DFT results

- WRu₂Zn (P4/mmm, No. 123): WC lowest optical phonon at the zone centre (negative if imaginary) 111.7 cm⁻¹
- BaCu3O4 (Cmmm), +0.75% uniaxial strain along [001]: PBEsol+DMFT calculated band gap 0.00 eV
- WAs (Cmcm): SevenNet-0 (machine-learned potential) (remark: doubtful: it relaxed to a cell whose proportions differ from the given one's by over 8%) formation energy -0.05 eV per atom
- C14H9I (Pnma): HSE06+D3(BJ) lowest optical phonon at the zone centre (negative if imaginary) 19.03 cm⁻¹